First-principles data

Formula & Space group & System & Theory & Remark & Result \\
\hline
hydroxyl-covered monoclinic ZrO2(-111) with a bridging OH density of 4.5 × 10¹⁴ cm⁻² & - & surface Zr atom (bonded to 7 O; 1.6 Å below the adsorbate-free surface's top heavy atom) beside reacted HCOOH (split into CHO2 (on Zr) and H (on O)), coverage = 0.75/nm2 & r2SCAN on r2SCAN+rVV10 geometries & other products may be lower & ground-state Bader charge of Zr 2.66 e; net Bader charge of the core-ionized zirconium atom, core-hole charge included 2.72 e \\
silanol-terminated SiO2 (α-cristobalite, (101) face) with 4.9 single ≡Si–OH sites per nm² & - & Zr atom (in C8H26N4Zr; bonded to 4 N, and to 2 O of the surface) of reacted Zr(NMe2)4 (turned into C8H26N4Zr (with H2 from the slab, on O)), coverage = 0.61/nm2 & r2SCAN on r2SCAN+rVV10 geometries & other products may be lower & ground-state Bader charge of Zr 2.50 e; net Bader charge of the core-ionized zirconium atom, core-hole charge included 2.44 e; adsorbate's uptake of Bader electrons in response to core ionisation (overstates the charge transfer) 0.24 \\
HZO & Pc & W_{Hf}-O_{i} associate, polar orthorhombic phase, Hf and Zr in alternate (001) planes, charge +2, on the O site with 2 Zr at 2.04 to 2.16 Å and 1 Hf at 2.13 Å, atom: Zr with 8 O at 2.09 to 2.32 Å, 2.1 Å from the defect & r2SCAN & - & ground-state Bader charge of Zr 2.67 e; Bader charge difference Δq of Zr (defective minus pristine crystal) 0.00 e \\